Calculated properties

Task: estimate the G0W0@r2SCAN (with r2SCAN's spin-orbit coupling added) result for chalcopyrite MgSnP2.
Answer: theoretical least direct gap by G0W0 with spin-orbit coupling 2.32 eV and theoretical excess of the least direct gap over the band gap by G0W0 with spin-orbit coupling 0.00 eV

Task: estimate the G0W0@r2SCAN (with r2SCAN's spin-orbit coupling added) result for zinc-blende AlAs (space group F-43m).
Answer: theoretical least direct gap by G0W0 with spin-orbit coupling 3.17 eV and theoretical excess of the least direct gap over the band gap by G0W0 with spin-orbit coupling 0.83 eV

Task: estimate the G0W0@r2SCAN (with r2SCAN's spin-orbit coupling added) result for BiInTe (space group Pnma, #62).
Answer: theoretical least direct gap by G0W0 with spin-orbit coupling 0.54 eV and theoretical excess of the least direct gap over the band gap by G0W0 with spin-orbit coupling 0.03 eV

Q: What does G0W0@r2SCAN (with r2SCAN's spin-orbit coupling added) give for LiGe2P3 (space group Cmc21, #36)?
A: The theoretical least direct gap by G0W0 with spin-orbit coupling is 2.19 eV and the theoretical excess of the least direct gap over the band gap by G0W0 with spin-orbit coupling is 0.39 eV.

Q: What does G0W0@r2SCAN (with r2SCAN's spin-orbit coupling added) give for Ba3CaNb2O9 (space group P-3m1, #164)?
A: The theoretical least direct gap by G0W0 with spin-orbit coupling is 4.83 eV and the theoretical excess of the least direct gap over the band gap by G0W0 with spin-orbit coupling is 0.10 eV.

Task: estimate the G0W0@r2SCAN (with r2SCAN's spin-orbit coupling added) result for MgZn3S4 (space group Pmn21, #31).
Answer: theoretical least direct gap by G0W0 with spin-orbit coupling 4.14 eV and theoretical excess of the least direct gap over the band gap by G0W0 with spin-orbit coupling 0.00 eV

Task: estimate the G0W0@r2SCAN (with r2SCAN's spin-orbit coupling added) result for BaZrN2 (space group P4/nmm, #129).
Answer: theoretical least direct gap by G0W0 with spin-orbit coupling 2.16 eV and theoretical excess of the least direct gap over the band gap by G0W0 with spin-orbit coupling 0.00 eV

Q: What does G0W0@r2SCAN (with r2SCAN's spin-orbit coupling added) give for LaBiO3 (space group R3c, #161)?
A: The theoretical least direct gap by G0W0 with spin-orbit coupling is 4.43 eV and the theoretical excess of the least direct gap over the band gap by G0W0 with spin-orbit coupling is 0.11 eV.

Q: What does G0W0@r2SCAN (with r2SCAN's spin-orbit coupling added) give for ZrSnO3 (space group R-3, #148)?
A: The theoretical least direct gap by G0W0 with spin-orbit coupling is 4.55 eV and the theoretical excess of the least direct gap over the band gap by G0W0 with spin-orbit coupling is 0.89 eV.

Q: What does G0W0@r2SCAN (with r2SCAN's spin-orbit coupling added) give for AgZn3InS5 (space group P1, #1)?
A: The theoretical least direct gap by G0W0 with spin-orbit coupling is 2.60 eV and the theoretical excess of the least direct gap over the band gap by G0W0 with spin-orbit coupling is 0.00 eV.

Q: What does G0W0@r2SCAN give for LiBeBO3 (space group P-1, #2)?
A: The theoretical least direct gap by G0W0 with spin-orbit coupling is 10.03 eV and the theoretical excess of the least direct gap over the band gap by G0W0 with spin-orbit coupling is 0.14 eV.

Task: estimate the G0W0@r2SCAN (with r2SCAN's spin-orbit coupling added) result for Rb2PdSe2 (space group Immm, #71).
Answer: theoretical least direct gap by G0W0 with spin-orbit coupling 2.64 eV and theoretical excess of the least direct gap over the band gap by G0W0 with spin-orbit coupling 0.49 eV

Task: estimate the G0W0@r2SCAN (with r2SCAN's spin-orbit coupling added) result for CdAl3Sb3Te (space group R3m, #160).
Answer: theoretical least direct gap by G0W0 with spin-orbit coupling 1.92 eV and theoretical excess of the least direct gap over the band gap by G0W0 with spin-orbit coupling 0.00 eV

Q: What does G0W0@r2SCAN give for N2O (space group Pnma, #62)?
A: The theoretical least direct gap by G0W0 with spin-orbit coupling is 11.12 eV and the theoretical excess of the least direct gap over the band gap by G0W0 with spin-orbit coupling is 0.00 eV.

Task: estimate the G0W0@r2SCAN (with r2SCAN's spin-orbit coupling added) result for CdGeN2 (space group Pna21).
Answer: theoretical least direct gap by G0W0 with spin-orbit coupling 2.29 eV and theoretical excess of the least direct gap over the band gap by G0W0 with spin-orbit coupling 0.03 eV

Task: estimate the G0W0@r2SCAN (with r2SCAN's spin-orbit coupling added) result for HgCdTe2 (space group P-4m2, #115).
Answer: theoretical least direct gap by G0W0 with spin-orbit coupling 0.49 eV and theoretical excess of the least direct gap over the band gap by G0W0 with spin-orbit coupling 0.00 eV

Q: What does G0W0@r2SCAN give for Ti8O13 (space group R-3, #148)?
A: The theoretical least direct gap by G0W0 with spin-orbit coupling is 0.56 eV and the theoretical excess of the least direct gap over the band gap by G0W0 with spin-orbit coupling is 0.08 eV.

Task: estimate the G0W0@r2SCAN (with r2SCAN's spin-orbit coupling added) result for Sb2TeS2 (space group Pnma, #62).
Answer: theoretical least direct gap by G0W0 with spin-orbit coupling 1.04 eV and theoretical excess of the least direct gap over the band gap by G0W0 with spin-orbit coupling 0.09 eV

Task: estimate the G0W0@r2SCAN (with r2SCAN's spin-orbit coupling added) result for Hg4BeSe5 (space group I-4).
Answer: theoretical least direct gap by G0W0 with spin-orbit coupling 0.43 eV and theoretical excess of the least direct gap over the band gap by G0W0 with spin-orbit coupling 0.00 eV

Q: What does G0W0@r2SCAN (with r2SCAN's spin-orbit coupling added) give for wolframite InTaO4?
A: The theoretical least direct gap by G0W0 with spin-orbit coupling is 5.96 eV and the theoretical excess of the least direct gap over the band gap by G0W0 with spin-orbit coupling is 0.21 eV.

Q: What does G0W0@r2SCAN (with r2SCAN's spin-orbit coupling added) give for Ba4BiAsO (space group I4mm, #107)?
A: The theoretical least direct gap by G0W0 with spin-orbit coupling is 1.08 eV and the theoretical excess of the least direct gap over the band gap by G0W0 with spin-orbit coupling is 0.00 eV.

Q: What does G0W0@r2SCAN (with r2SCAN's spin-orbit coupling added) give for GeSiTe3 (space group P-1, #2)?
A: The theoretical least direct gap by G0W0 with spin-orbit coupling is 2.06 eV and the theoretical excess of the least direct gap over the band gap by G0W0 with spin-orbit coupling is 0.29 eV.

Q: What does G0W0@r2SCAN (with r2SCAN's spin-orbit coupling added) give for Na2PdO2 (space group Immm)?
A: The theoretical least direct gap by G0W0 with spin-orbit coupling is 3.96 eV and the theoretical excess of the least direct gap over the band gap by G0W0 with spin-orbit coupling is 0.56 eV.

Q: What does G0W0@r2SCAN (with r2SCAN's spin-orbit coupling added) give for TlInS2-III (space group P63/mmc, #194)?
A: The theoretical least direct gap by G0W0 with spin-orbit coupling is 2.12 eV and the theoretical excess of the least direct gap over the band gap by G0W0 with spin-orbit coupling is 1.11 eV.